Computed values

r2SCAN gives NbRh3 [P63/mmc] (crystal structure from r2SCAN) a Sharvin conductance per unit area through the (0001) plane of 0.809 ×10¹⁵ S/m², a Sharvin conductance per unit area through the (10-10) plane of 0.739 ×10¹⁵ S/m², a Sharvin conductance per unit area through the (11-20) plane of 0.735 ×10¹⁵ S/m² and a Sharvin conductance per unit area through the (10-11) plane of 0.862 ×10¹⁵ S/m².
HSE06 predicts that CaGe [Cmcm] (structure optimized with r2SCAN, axes chosen so that b > a > c) has a Sharvin conductance per unit area through the (001) plane of 0.302 ×10¹⁵ S/m², a Sharvin conductance per unit area through the (100) plane of 0.225 ×10¹⁵ S/m², a Sharvin conductance per unit area through the (010) plane of 0.160 ×10¹⁵ S/m², a Sharvin conductance per unit area through the (110) plane of 0.225 ×10¹⁵ S/m², a Sharvin conductance per unit area through the (101) plane of 0.278 ×10¹⁵ S/m² and a Sharvin conductance per unit area through the (011) plane of 0.289 ×10¹⁵ S/m².